Computed values

the reaction SiH2N(C(CH3)(NCH(CH3)2))(CH(CH3)2)* → SiHN(C(CH3)(NCH(CH3)2))(CH(CH3)2)* + H* on Si-terminated CoSi2(111) / RPBE//rev-vdW-DF2 / forward activation barrier from the adsorbed reactant: 0.45 eV
gas-phase dissociation AlEt3⁻ → AlEt2 + C2H5⁻ / ωB97M-V//ωB97X-D3(BJ) (remark: not checked against measurements; the ion is at best metastable) / dissociation energy (T = 0 K): 3.53 eV
2H-molybdenum disulfide, H(i)-O(S) associate, 2H polytype, at the measured lattice, charge +1, C3v symmetry, local vibrational mode: the 2nd highest of 3, a bend or wag of H across its bond to O, 2-fold degenerate / r2SCAN / kinetic energy distribution (KED) fraction for the H atom in the defect: 0.86 / kinetic energy distribution (KED) fraction for the O atom in the defect: 0.14
diamond cubic silicon (#227), Y(i) center, charge-state-specific ground-state geometry / DD-r2SCAN / principal value of the isotropic elastic dipole tensor, P, for q = +3 and E_F = E_VBM (positive = expansive): 17.4 eV
β-Si3N4(0001) with 6.0 F and 6.0 NH per nm², after adsorbing 5.3 HF per nm², 1.50 nm² cell / RPBE//r2SCAN+rVV10 (remark: a rebuilt layer, which a real surface needn't reach) / vacuum level shift relative to the unmodified surface, referenced to the electrostatic potential deep in the slab: -0.21 eV
SiHF/W(110) adsorption system / rev-vdW-DF2 (remark: this method missed its lab check) / reaction energy to form it from the gases HF, SiH4 and H2: -3.06 eV
the gas-phase dissociative ionization e⁻ + SiMe(NH2) → SiMe⁺ + NH2 + 2 e⁻ / r2SCAN-D4//ωB97X-D3(BJ) (remark: not checked against measurements) / reaction threshold energy from thermochemistry at 0 K: 11.49 eV
gas-phase reaction HF + SiH3OSiOSiH3 → SiHF(OSiH3)2, second reactant: a molecular model of a twofold Si, which is a silylene; surface modeled: silica / transition-state theory with Eckart tunneling on ωB97M-V//ωB97X-D3(BJ) (remark: not checked against measurements) / log10 P_rxn (per collision, T = 100 °C, high-pressure limit): -12.4 / log10 P_rxn (per collision, T = 200 °C, high-pressure limit): -10.7 / log10 P_rxn (per collision, T = 300 °C, high-pressure limit): -9.5 / log10 P_rxn (per collision, T = 400 °C, high-pressure limit): -8.7
the gas-phase addition MoO2Cl2 + H2O → MoO(OH)2Cl2 / PBE0-D3(BJ)//ωB97X-D3(BJ) (remark: not checked against measurements) / H(TS) − H(separated reactants) at 298 K on the singlet (S = 0) surface: 66.7 kJ/mol
gas-phase reaction Al(CH3CH(CH3)O)(CH3)2 + Si(O)(OSiH3)2 → Al(OSi(CH3)(OSiH3)2)(CH3CH(CH3)O)(CH3), second reactant: a molecular model of a silanone, which is an Si=O; surface modeled: silica / PW6B95-D3(BJ)//ωB97X-D3(BJ) (remark: not checked against measurements; the new group bends back onto the metal, which a surface may not allow) / enthalpy change of the reaction at 298 K: -375.2 kJ/mol
gaseous ZrCl3(thf), name: trichloro(tetrahydrofuran)zirconium / ωB97M-V//ωB97X-D3(BJ) (remark: not checked against measurements) / IE_ad: 5.80 eV
wet-etch step in which aqueous F⁻ breaks the Ge-O bond of Ge(OH)3-OSiH3 (cluster model for SiGe oxide), microsolvated by 3 extra waters, 1 mol/L etchant, associative route / ωB97M-V/C-PCM//B3LYP-D4 (remark: this method missed its lab check) / maximum Gibbs energy rise from the reactants or any minimum to a later transition state at 25 °C: 52.5 kJ/mol / base-10 logarithm of the per-bond Eyring rate in s⁻¹ at 25 °C and an etchant concentration of 1 mol L⁻¹: 3.6
gas-phase dissociative ionization e⁻ + SeHPh → SeH⁺ + Ph + 2 e⁻ / CCSD(T)//ωB97X-D3(BJ) (remark: not checked against measurements) / reaction threshold energy from thermochemistry at 0 K: 12.93 eV
Cl substituting for Si at the (011) twin boundary in MnP-type NiSi, one solute atom per 0.66 nm² / r2SCAN (remark: not checked against measurements) / Rice-Wang embrittlement energy per solute atom, signed negative for embrittlers and positive for cohesion enhancers, solute at its lowest-energy site on either fracture surface: -3.81 eV / areal change in separation energy caused by the solute, for the most favorable site on either fracture surface: -0.92 J m⁻² / surface segregation energy from a substitutional site in bulk NiSi, solute at its most stable site on either fracture surface (negative if bound): -4.18 eV
OSG network (SiCOH) of composition Si30C10O55H30 with a third as many CH3 groups as silicon atoms, one CH4 molecule, at the limiting aperture of a single model cell, centered 1.27 Å from the closest atom of the undeformed glass, with a nearest contact of 2.01 Å from diffusant H to network H / r2SCAN+rVV10 (remark: the glass is a bond-switching model) / jump length across the barrier: 3.0 Å / largest net atomic displacement in the glass network on barrier crossing: 1.6 Å / E_m of that single hop from its higher-energy site (coarser settings): 0.21 eV / migration energy E_m for that individual jump from its deeper side, computed with coarser settings: 0.49 eV
the aqueous cleavage of the Ge-Si bond of GeH2(OH)-SiH3 (a cluster model of SiGe) by water, 3 further explicit waters, in pure water, direct path with no adduct / ωB97M-V/C-PCM//B3LYP-D4 (remark: this method missed its lab check; the change with temperature is unreliable; ωB97M-V's barriers for Ge and SiGe are far above those from measured etch rates) / lg(k/s⁻¹) per bond from Eyring theory in pure H2O at 80 °C: -14.6 / lg(k/s⁻¹) per bond from Eyring theory in pure H2O at 160 °C: -10.9